Computed values

r²SCAN gives Rh15Ir2Pt19 in Cm (middle pair) a DOS near EF (about ±0.4 eV) of 1.484 states/eV per atom and an E_int of the pair (< 0 for attraction) of 0.005 eV.

PBEsol predicts that P at the N position (PN) in Zr2Hf3C4N in R-3m (site fraction 1/4) has a DOS near EF (about ±0.4 eV) of 0.180 states/eV per atom.

r2SCAN+rVV10 predicts that In at the Sn position (InSn) (next to 6 Se) in Pt3Sn2S3Se7 in P3m1 (site fraction 1/6) has a DOS near EF (about ±0.4 eV) of 0.178 states/eV per atom.

PET-OMAD-S+D3(BJ) (machine-learned potential) predicts that a neutral As self-interstitial (As_i) in Ga4In4As3Sb5 in Pmm2 (32 atoms per supercell, pure elements as reference) has an E_form of 1.6 eV.

r²SCAN gives Pb2Sc in P21/m an average volume per atom of 26 Å^3/atom.

r²SCAN predicts that Ge at the Si position (GeSi) (site 1 of 3) in AgPt3La2Si4 in P-4m2 (25% Ge doping) has a DOS near EF (about ±0.4 eV) of 0.418 states/eV per atom.

MACE-MPA-0 (machine-learned potential) gives Ni2CuPtFe in Pm a Hill-averaged shear modulus GH of 72.83 GPa, a VRH-averaged elastic modulus E of 192.2 GPa, a maximum phonon frequency at Γ (simulation cell) of 260.9 cm^-1, a FePtNi3–FePtCu3 mixing energy (R3m endmembers as reference) of 16.35 meV per atom, a VRH Poisson's ratio of 0.319 and a longitudinal sound velocity vl (polycrystalline) of 4.917 km/s.

r²SCAN gives a neutral Ti vacancy in Ti2Te in I4/mmm (27-atom cell, Ti-rich) an E_form of 1.0 eV.

OFR2 predicts that alpha″-Fe8N has a DOS near EF (about ±0.4 eV) of 0.634 states/eV per atom, a near-EF spin polarization of -8.17 % and a largest atomic spin magnetic moment of 2.808 Bohr magnetons. In the lab, it shows an ordered moment of 2.8 μB (α'', powder, for Fe, 298 K, average over Fe sites, approximate, neutron diffraction).

r2SCAN+D3(BJ) gives LuRbO2 in P63/mmc an effective mass of electrons of 0.57 m0.

PBEsol gives Zn2Mg5Ca in Immm a ΔHf of -0.1 eV per atom.

r²SCAN predicts that a neutral Ag self-interstitial (Ag_i) in Sn4AlAg3Ca2 in P-4m2 (30 atoms per supercell, pure elements as reference) has an E_form of 1.4 eV.